At the rev-vdW-DF2 level, adsorbed TiI3 on N/Ti-terminated TiN(100) (remark: this method missed its lab check on binding energies) shows a Gibbs adsorption energy within the harmonic approximation at 200 °C and 10 Pa of -2.10 eV, a Gibbs adsorption energy within the harmonic approximation at 300 °C and 10 Pa of -1.81 eV and a Gibbs adsorption energy within the harmonic approximation at 400 °C and 10 Pa of -1.52 eV.

At the rev-vdW-DF2 level, the adsorption system AlH<sub>2</sub>(N(CH<sub>3</sub>)<sub>2</sub>) on molybdenum (110) (remark: this method missed its lab check on binding energies) shows a Gibbs adsorption energy within the harmonic approximation at 200 °C and 10 Pa of -1.80 eV, a Gibbs adsorption energy within the harmonic approximation at 300 °C and 10 Pa of -1.52 eV and a Gibbs adsorption energy within the harmonic approximation at 400 °C and 10 Pa of -1.24 eV.

According to optB88-vdW//rev-vdW-DF2, Ru(10-15) with adsorbed cyclo-CH(CH<sub>2</sub>CH<sub>3</sub>)CH<sub>2</sub>CH<sub>2</sub>CH<sub>2</sub>CH<sub>2</sub>CH<sub>2</sub> (remark: the same calculation in rev-vdW-DF2 missed its lab check on binding energies) has a Gibbs adsorption energy within the harmonic approximation at 200 °C and 10 Pa of 0.02 eV, a Gibbs adsorption energy within the harmonic approximation at 300 °C and 10 Pa of 0.29 eV and a Gibbs adsorption energy within the harmonic approximation at 400 °C and 10 Pa of 0.55 eV.

At the r²SCAN+rVV10//rev-vdW-DF2 level, SiHCl<sub>3</sub>/MoSi<sub>2</sub>(110) (tetragonal phase, Mo/Si-terminated) (remark: the same calculation in rev-vdW-DF2 missed its lab check on binding energies) shows a Gibbs adsorption energy within the harmonic approximation at 200 °C and 10 Pa of -0.59 eV, a Gibbs adsorption energy within the harmonic approximation at 300 °C and 10 Pa of -0.34 eV and a Gibbs adsorption energy within the harmonic approximation at 400 °C and 10 Pa of -0.09 eV.

According to r²SCAN+rVV10//rev-vdW-DF2, adsorbed CH<sub>2</sub>CHCHCCH<sub>2</sub> on the Si-terminated (011) facet of PtSi (axes chosen so that b < a < c) (remark: the same calculation in rev-vdW-DF2 missed its lab check on binding energies) has a Gibbs adsorption energy within the harmonic approximation at 200 °C and 10 Pa of -1.90 eV, a Gibbs adsorption energy within the harmonic approximation at 300 °C and 10 Pa of -1.61 eV and a Gibbs adsorption energy within the harmonic approximation at 400 °C and 10 Pa of -1.32 eV.

According to optB88-vdW//rev-vdW-DF2, SiI<sub>2</sub>* on NiSi(010) (Ni/Si termination, cell with b < a < c) (remark: the same calculation in rev-vdW-DF2 missed its lab check on binding energies) has a Gibbs adsorption energy within the harmonic approximation at 200 °C and 10 Pa of -1.66 eV, a Gibbs adsorption energy within the harmonic approximation at 300 °C and 10 Pa of -1.39 eV and a Gibbs adsorption energy within the harmonic approximation at 400 °C and 10 Pa of -1.12 eV.

According to rev-vdW-DF2, AlFI<sub>2</sub> adsorbate on Al<sub>3</sub>Ti(110), Al-terminated (remark: this method missed its lab check on binding energies) has a Gibbs adsorption energy within the harmonic approximation at 200 °C and 10 Pa of -1.02 eV, a Gibbs adsorption energy within the harmonic approximation at 300 °C and 10 Pa of -0.75 eV and a Gibbs adsorption energy within the harmonic approximation at 400 °C and 10 Pa of -0.48 eV.

According to r²SCAN+rVV10//rev-vdW-DF2, cyclo[CH(SiI3)CHCHCHCH] adsorbed on Si-terminated NbSi2(10-12) (remark: the same calculation in rev-vdW-DF2 missed its lab check on binding energies) has a Gibbs adsorption energy within the harmonic approximation at 200 °C and 10 Pa of -0.12 eV, a Gibbs adsorption energy within the harmonic approximation at 300 °C and 10 Pa of 0.21 eV and a Gibbs adsorption energy within the harmonic approximation at 400 °C and 10 Pa of 0.54 eV.

At the optB88-vdW//rev-vdW-DF2 level, CH<sub>3</sub>CHNCH<sub>3</sub>/Cu(111) (remark: the same calculation in rev-vdW-DF2 missed its lab check on binding energies) shows a Gibbs adsorption energy within the harmonic approximation at 200 °C and 10 Pa of 0.43 eV, a Gibbs adsorption energy within the harmonic approximation at 300 °C and 10 Pa of 0.67 eV and a Gibbs adsorption energy within the harmonic approximation at 400 °C and 10 Pa of 0.91 eV.

According to RPBE//rev-vdW-DF2, CO adsorbed on Si-terminated IrSi(011) (axes b < a < c) (remark: the same calculation in rev-vdW-DF2 missed its lab check on binding energies) has a Gibbs adsorption energy within the harmonic approximation at 200 °C and 10 Pa of 0.12 eV, a Gibbs adsorption energy within the harmonic approximation at 300 °C and 10 Pa of 0.36 eV and a Gibbs adsorption energy within the harmonic approximation at 400 °C and 10 Pa of 0.60 eV.

At the RPBE//rev-vdW-DF2 level, AlF/W(110) (remark: the same calculation in rev-vdW-DF2 missed its lab check on binding energies) shows a Gibbs adsorption energy within the harmonic approximation at 200 °C and 10 Pa of -1.26 eV, a Gibbs adsorption energy within the harmonic approximation at 300 °C and 10 Pa of -1.03 eV and a Gibbs adsorption energy within the harmonic approximation at 400 °C and 10 Pa of -0.80 eV.

According to r²SCAN+rVV10//rev-vdW-DF2, iPr-dad adsorbed on Si-terminated NiSi2(111) (iPr-dad: 1,4-diisopropyl-1,4-diazabutadiene) (remark: the same calculation in rev-vdW-DF2 missed its lab check on binding energies) has a Gibbs adsorption energy within the harmonic approximation at 200 °C and 10 Pa of -1.45 eV, a Gibbs adsorption energy within the harmonic approximation at 300 °C and 10 Pa of -1.15 eV and a Gibbs adsorption energy within the harmonic approximation at 400 °C and 10 Pa of -0.84 eV.

According to rev-vdW-DF2, Co(iPr-amd)2 adsorbed on Co/Si-terminated CoSi(100) (iPr-amd: N,N'-diisopropylacetamidinate) (remark: this method missed its lab check on binding energies; close to its periodic image, so may depend on the cell's size) has a Gibbs adsorption energy within the harmonic approximation at 200 °C and 10 Pa of -2.48 eV, a Gibbs adsorption energy within the harmonic approximation at 300 °C and 10 Pa of -2.09 eV and a Gibbs adsorption energy within the harmonic approximation at 400 °C and 10 Pa of -1.71 eV.

At the optB88-vdW//rev-vdW-DF2 level, HCl adsorbate on Al<sub>3</sub>Ta(110), Al-terminated (remark: the same calculation in rev-vdW-DF2 missed its lab check on binding energies) shows a Gibbs adsorption energy within the harmonic approximation at 200 °C and 10 Pa of 0.64 eV, a Gibbs adsorption energy within the harmonic approximation at 300 °C and 10 Pa of 0.83 eV and a Gibbs adsorption energy within the harmonic approximation at 400 °C and 10 Pa of 1.02 eV.

According to rev-vdW-DF2, WOCl<sub>3</sub>(ads) on Si-terminated WSi<sub>2</sub>(112), tetragonal phase (remark: this method missed its lab check on binding energies; the surface itself rearranges; some starts fell apart, so it may be short-lived) has a Gibbs adsorption energy within the harmonic approximation at 200 °C and 10 Pa of -1.50 eV, a Gibbs adsorption energy within the harmonic approximation at 300 °C and 10 Pa of -1.19 eV and a Gibbs adsorption energy within the harmonic approximation at 400 °C and 10 Pa of -0.87 eV.

At the optB88-vdW//rev-vdW-DF2 level, H<sub>2</sub>/Rh(111) (remark: the same calculation in rev-vdW-DF2 missed its lab check on binding energies) shows a Gibbs adsorption energy within the harmonic approximation at 200 °C and 10 Pa of 0.52 eV, a Gibbs adsorption energy within the harmonic approximation at 300 °C and 10 Pa of 0.70 eV and a Gibbs adsorption energy within the harmonic approximation at 400 °C and 10 Pa of 0.89 eV.